DFT (r2SCAN) gives an H atom (neighbours Ga at 1.51 Å (which has 3 O); nearest O at 2.65 and 2.67 Å; H at 2.10 Å) at an O vacancy holding two H (charge 0; as two H on metals; the missing O was bonded to 1 In and 2 Ga; nearest metals Ga at 2.1 Å, In at 2.1 Å, Ga at 2.4 Å, Ga at 3.2 Å and In at 3.7 Å) in amorphous In-Ga-Zn oxide (In:Ga:Zn = 3:2:1) (remark: such values missed their lab check, which had only other elements; a learned potential made the glass) a nuclear quadrupole coupling constant C_Q of ²H of 0.086 MHz and an EFG asymmetry parameter η of 0.04.
HSE06 on r2SCAN geometries gives an H atom (neighbours Zn at 1.85 Å (which has 3 O), In at 1.95 Å (5 O), Zn at 1.99 Å (3 O); nearest O at 2.56 and 2.62 Å) at an O vacancy holding one H (charge -1; as H on metal; the missing O was bonded to 2 In and 2 Zn; nearest metals Zn at 1.7 Å, Zn at 2.0 Å, In at 2.1 Å, In at 2.1 Å and In at 3.1 Å) in amorphous In-Ga-Zn oxide (In:Ga:Zn = 1:1:2) (remark: such values missed their lab check, which had only other elements; a learned potential made the glass; it may ionize in a larger cell; metals trap two of the electrons, and in HSE06 such forms are almost never as stable as charge +1) a nuclear quadrupole coupling constant C_Q of ²H of -0.032 MHz and an EFG asymmetry parameter η of 0.38.
DFT (r2SCAN) predicts that an H atom (of a hydroxyl; nearest O at 1.027 and 1.52 Å; its O has In at 2.14 Å (which has 5 O), In at 2.28 Å (5 O), In at 2.34 Å (6 O)) at interstitial H (charge +1; as a hydroxyl; nearest metals In at 2.6 Å, In at 2.7 Å, In at 2.7 Å, In at 2.9 Å and In at 2.9 Å) in amorphous In2O3 (remark: such values missed their lab check, which had only other elements; a learned potential made the glass) has a nuclear quadrupole coupling constant C_Q of ²H of 0.139 MHz and an EFG asymmetry parameter η of 0.05.
DFT (r2SCAN) predicts that an H atom (neighbours In at 1.95 Å (which has 4 O), In at 2.06 Å (5 O); nearest O at 2.77 and 2.89 Å) at an O vacancy holding two H (charge +2; as one H on metal and a hydroxyl; the missing O was bonded to 3 In and 1 Zn; nearest metals In at 2.1 Å, In at 2.3 Å, Zn at 2.3 Å, In at 2.6 Å and Ga at 3.3 Å) in non-crystalline In–Ga–Zn oxide with [In]:[Ga]:[Zn] = 4:1:1 (remark: such values missed their lab check, which had only other elements; a learned potential made the glass; the sign means little, as η is near 1) has a nuclear quadrupole coupling constant C_Q of ²H of 0.026 MHz and an EFG asymmetry parameter η of 0.93.
DFT (r2SCAN) predicts that an H atom (of a hydroxyl; nearest O at 0.974 and 1.72 Å; its O has In at 2.09 Å (which has 4 O), In at 2.35 Å (7 O), In at 2.53 Å (6 O)) at interstitial H (charge -1; as a hydroxyl; nearest metals Ga at 2.3 Å, In at 2.4 Å, In at 2.5 Å, In at 2.7 Å and In at 2.8 Å) in amorphous In-Ga oxide (In:Ga = 2:1) (remark: such values missed their lab check, which had only other elements; a learned potential made the glass; it may ionize in a larger cell; metals trap two of the electrons, and in HSE06 such forms are almost never as stable as charge +1) has a nuclear quadrupole coupling constant C_Q of ²H of 0.256 MHz and an EFG asymmetry parameter η of 0.06.
HSE06 on r2SCAN geometries predicts that an H atom (neighbours In at 1.79 Å (which has 4 O), In at 2.30 Å (4 O); nearest O at 2.61 and 2.76 Å) at an O vacancy with one H 2.3 Å away (charge -1; as H on metal; the missing O was bonded to 3 In and 1 Ga; the metals nearest to the vacant site are In at 1.9 Å, In at 1.9 Å, Ga at 2.1 Å, In at 2.6 Å and Ga at 3.6 Å) in a-InGaZnO4 (remark: such values missed their lab check, which had only other elements; a learned potential made the glass; it may ionize in a larger cell; metals trap two of the electrons, and in HSE06 such forms are almost never as stable as charge +1) has a nuclear quadrupole coupling constant C_Q of ²H of 0.051 MHz and an EFG asymmetry parameter η of 0.22.
HSE06 on r2SCAN geometries predicts that an H atom (neighbours Zn at 1.67 Å (which has 3 O), In at 2.04 Å (5 O); nearest O at 2.61 and 2.73 Å) at an O vacancy holding one H (charge -1; as H on metal; the missing O was bonded to 3 In and 1 Zn; nearest metals In at 2.2 Å, In at 2.2 Å, Zn at 2.3 Å, In at 2.3 Å and In at 3.1 Å) in amorphous In-Zn mixed oxide with a molar In-to-Zn ratio of 1:2 (remark: such values missed their lab check, which had only other elements; a learned potential made the glass; it may ionize in a larger cell; metals trap two of the electrons, and in HSE06 such forms are almost never as stable as charge +1) has a nuclear quadrupole coupling constant C_Q of ²H of 0.063 MHz and an EFG asymmetry parameter η of 0.17.
LAK on r2SCAN geometries gives an H atom (neighbours Zn at 1.55 Å (which has 3 O), Zn at 1.83 Å (4 O), Zn at 2.13 Å (4 O); nearest O at 2.14 and 2.52 Å) at interstitial H (charge -1; as H on metal; nearest metals Zn at 1.5 Å, Zn at 1.8 Å, Zn at 2.1 Å, Zn at 2.7 Å and Zn at 3.1 Å) in amorphous In-Zn mixed oxide with a molar In-to-Zn ratio of 1:3 (remark: such values missed their lab check, which had only other elements; a learned potential made the glass; usually not the lowest form at this charge) a nuclear quadrupole coupling constant C_Q of ²H of 0.075 MHz and an EFG asymmetry parameter η of 0.43.